Computed values

Compound; Symmetry; Theory; Remark; Result
Sc2GaAl3N6; P3m1, #156; DFT-r2SCAN; -; hole mass (harmonic mean over directions) 0.696 m_e
NaSbSSe; R3m, #160; DFT-r2SCAN; -; hole mass (harmonic mean over directions) 0.728 m_e
Ca4PTe2Cl; I4/mmm; DFT-PBEsol; -; "hole mass (harmonic mean over directions) 0.700 m_e; shear modulus (Hill average) 23.86 GPa; Young's modulus (Hill average) 59.43 GPa; elastic constant C11 97.88 GPa; elastic constant C12 17.34 GPa"
LiAlSe2O8; C2/m, #12; DFT-PBEsol; -; "hole mass (harmonic mean over directions) 2.005 m_e; shear modulus (Hill average) 33.38 GPa; Young's modulus (Hill average) 78.44 GPa; Poisson's ratio (Hill average) 0.175; longitudinal speed of sound in a polycrystal 4.752 km/s"
BeMgSe2; I-42d, #122; HLE17; -; hole mass (harmonic mean over directions) 0.635 m_e
ordered KNa0.5Li0.5ZnTe2; C222, #21; DFT-r2SCAN; doubtful; hole mass (harmonic mean over directions) 0.680 m_e
Cs2TeS2; Cmc21, #36; N12; -; hole mass (harmonic mean over directions) 6.363 m_e
Cs2SrH4; I4/mmm, #139; OFR2; -; hole mass (harmonic mean over directions) 1.224 m_e
CdHgZn3S3Te2; Cm; DFT-PBEsol; doubtful: the gap is so narrow that the bands may be inverted; hole mass (harmonic mean over directions) 0.390 m_e
Rb2ZnGeSe4; I-42m; DFT-PBEsol; -; "hole mass (harmonic mean over directions) 0.582 m_e; shear modulus (Hill average) 13.13 GPa; Young's modulus (Hill average) 33.29 GPa; elastic constant C11 40.68 GPa; elastic constant C12 13.47 GPa"
NaYSeTe; I212121, #24; DFT-PBEsol; doubtful; hole mass (harmonic mean over directions) 0.576 m_e
CaLa2SiO6; R-3; DFT-r2SCAN; -; hole mass (harmonic mean over directions) 1.512 m_e
lutetium orthotantalate; C2/m, #12; DFT-r2SCAN; doubtful: two programs disagree under PBEsol; hole mass (harmonic mean over directions) 5.753 m_e
RbLi2InBrCl5; P1, #1; DFT-r2SCAN; doubtful; hole mass (harmonic mean over directions) 2.099 m_e
LiSnGaF6; P312, #149; mBEEF; -; hole mass (harmonic mean over directions) 1.096 m_e
BeCdGe2As4; I-4, #82; DFT-PBEsol; -; "hole mass (harmonic mean over directions) 0.083 m_e; shear modulus (Hill average) 38.40 GPa; Young's modulus (Hill average) 96.76 GPa; elastic constant C11 102.1 GPa; elastic constant C12 49.43 GPa"